Computed values

rev-vdW-DF2 predicts that a bilayer of BiTeCl (Cl-Bi-Te from the bottom) on BiTeCl (Te-Bi-Cl from the bottom) in AbC CaB stacking (stacking written from the bottom layer up, anion sites capitalized) (remark: not checked against measurements; sensitive to the choice of valence shells) has a ΔE relative to AbC AbC stacking of 86.52 meV per unit cell and a van der Waals gap (distance between facing atomic planes) of 3.573 angstrom.